{"formula": "PdZnAl₆", "sg": "Pmmm", "case": "-3% axial strain in the [100] direction", "xc": "PBEsol", "volume [Å³ per atom]": 15}
{"formula": "InSe (indium monoselenide)", "case": "two-dimensional crystal", "xc": "HSE06@PBE", "computed band gap [eV]": 2.0}
{"formula": "KNaNiF₄", "sg": "I4mm", "xc": "PW91", "net moment [μB per atom]": 0.3}
{"formula": "AgZn", "sg": "P4/mmm", "case": "+4.5% shear strain between [110] and [001]", "xc": "PBEsol", "mean distance to the nearest neighbour [Å]": 2.641, "shortest distance from Ag to its first shell of neighbours [Å]": 2.641, "longest distance from Ag to its first shell of neighbours [Å]": 2.757}